DFT results

crystal & space group & system & theory & remark & a_iso(¹¹B) [MHz] & ¹¹B anisotropic hyperfine constant b (A∥ = a + 2b) [MHz] \\
\hline
h-BN & P63/mmc & N on B's site next to a vacancy of B, at the measured lattice, charge +1, spin 1, about C2v symmetry, nucleus: B with 3 N at 1.43 to 1.46 Å, 2.37 Å from the atom with the most spin, mean of 2 alike & HSE06 & in a test radical the isotropic part was over 25% off the all-electron value & -0.69 & 1.08 \\